Simulation summary

crystal & symmetry & case & method & remark & result \\
\hline
C15 TaV2 & Fd-3m & Mg substituting for V, 1 in 16 & r2SCAN & - & density of states within about 0.4 eV of the Fermi level 1.069 states/eV per atom \\
Sc$_8$C$_3$NS$_3$ & No. 166 & neutral C-on-S antisite (C$_\text{S}$), calculated in a cell of 30 atoms & r2SCAN & doubtful: the average over energy may be far from the value at the Fermi level itself, and can even change the other way & density of states within about 0.4 eV of the Fermi level 0.243 states/eV per atom \\
Sc$_4$As$_3$Te & No. 65 & Lu dopant on a Sc site (Lu$_\text{Sc}$) (next to 5 As and 1 Te), substituted fraction x = 1/16 & r2SCAN+SOC & - & density of states within about 0.4 eV of the Fermi level 0.290 states/eV per atom \\
ZrY$_6$O$_{12}$ & No. 148 & neutral O self-interstitial (O$_\text{i}$), calculated in a cell of 38 atoms & HSE06 & - & density of states within about 0.4 eV of the Fermi level 0.505 states/eV per atom \\
NiSi$_2$ & No. 225 & Cr dopant on a Ni site (Cr$_\text{Ni}$), substituted fraction x = 1/16 & r2SCAN & doubtful & density of states within about 0.4 eV of the Fermi level 0.267 states/eV per atom \\
Pt$_3$Mo & No. 123 & Mn dopant on a Mo site (Mn$_\text{Mo}$), substituted fraction x = 1/9 & vdW-DF-C09 & - & density of states within about 0.4 eV of the Fermi level 0.829 states/eV per atom; spin polarisation near the Fermi level 2.21 % \\
Al$_2$Ag$_3$Sr & No. 191 & - & r2SCAN+SOC & - & density of states within about 0.4 eV of the Fermi level 0.424 states/eV per atom \\
Sc5Pd4Si6 & C2/m & Ti substituting for Sc (12-fold site), 1 in 10 & PBEsol & - & density of states within about 0.4 eV of the Fermi level 0.345 states/eV per atom \\
ordered Hf$_{0.75}$Ti$_{0.25}$N & No. 12 & - & HSEsol & - & density of states within about 0.4 eV of the Fermi level 0.296 states/eV per atom \\
Ir$_6$Zr$_2$B & No. 123 & W dopant on a Zr site (W$_\text{Zr}$), substituted fraction x = 1/8 & HSE06 & - & density of states within about 0.4 eV of the Fermi level 0.305 states/eV per atom \\
V$_2$Cu$_2$MgO$_8$ & No. 12 & Cl dopant on an O site (Cl$_\text{O}$) (next to 2 Cu and 1 V), substituted fraction x = 1/16 & r2SCAN & not the ground state & density of states within about 0.4 eV of the Fermi level 0.124 states/eV per atom; spin polarisation near the Fermi level -88.05 %; net spin moment of the cell 3 μB; largest spin moment on one atom 0.629 μB \\
Al$_2$WTi$_4$C$_3$ & No. 160 & neutral W-on-Ti antisite (W$_\text{Ti}$) (site 3 of 4), calculated in a cell of 40 atoms & r2SCAN+SOC & - & density of states within about 0.4 eV of the Fermi level 0.376 states/eV per atom \\
Sr2Pd4Zn3Al & P-4m2 & - & r2SCAN & - & density of states within about 0.4 eV of the Fermi level 0.356 states/eV per atom \\
In$_4$RhIr$_3$ & No. 139 & neutral In-on-Ir antisite (In$_\text{Ir}$) (14-fold site), calculated in a cell of 32 atoms & r2SCAN & - & density of states within about 0.4 eV of the Fermi level 0.495 states/eV per atom \\
MgPt8 & I4/mmm & Ag substituting for Pt (next to 1 Mg and 11 Pt), 1 in 24 & PBEsol & - & density of states within about 0.4 eV of the Fermi level 1.006 states/eV per atom \\
6R-TaS$_2$ & No. 160 & vanadium dopant on a Ta site (site 2 of 2), substituted fraction x = 1/8 & SCAN+rVV10 & - & density of states within about 0.4 eV of the Fermi level 0.361 states/eV per atom; spin polarisation near the Fermi level -3.43 %; net spin moment of the cell 2.388 μB; largest spin moment on one atom 1.636 μB \\
Al$_{10}$Ir$_3$NiCo$_4$Pt$_2$ & No. 8 & - & r2SCAN & - & density of states within about 0.4 eV of the Fermi level 0.239 states/eV per atom; spin polarisation near the Fermi level 39.75 %; largest spin moment on one atom 1.298 μB \\
ZnGeH$_6$ & No. 148 & Sb dopant on a Zn site (Sb$_\text{Zn}$), substituted fraction x = 1/4 & PBEsol & - & density of states within about 0.4 eV of the Fermi level 0.130 states/eV per atom \\
SnCuPd$_2$ & No. 123 & neutral vacancy on the Cu sublattice (V$_\text{Cu}$), calculated in a cell of 32 atoms & OFR2 & - & density of states within about 0.4 eV of the Fermi level 0.383 states/eV per atom \\
Al$_4$Ni$_2$MoTi & No. 25 & neutral vacancy on the Mo sublattice (V$_\text{Mo}$), calculated in a cell of 32 atoms & LDA & - & density of states within about 0.4 eV of the Fermi level 0.698 states/eV per atom; net spin moment of the cell 0.000 μB; largest spin moment on one atom 0.000 μB \\
WAs$_2$ & No. 12 & Pt dopant on a W site (Pt$_\text{W}$), 8.33% Pt-doped & rev-vdW-DF2 & - & density of states within about 0.4 eV of the Fermi level 0.399 states/eV per atom \\
ordered In$_{2.5}$Al$_{0.5}$NAs$_2$ & No. 156 & neutral vacancy on the In sublattice (V$_\text{In}$) (site 4 of 5), calculated in a cell of 36 atoms & LDA & - & density of states within about 0.4 eV of the Fermi level 0.233 states/eV per atom \\
In$_4$Rh & No. 10 & neutral In self-interstitial (In$_\text{i}$), calculated in a cell of 30 atoms & HSEsol & - & density of states within about 0.4 eV of the Fermi level 0.421 states/eV per atom \\
Pt$_3$Y$_8$PSe$_4$ & No. 166 & - & HISS & - & density of states within about 0.4 eV of the Fermi level 0.515 states/eV per atom \\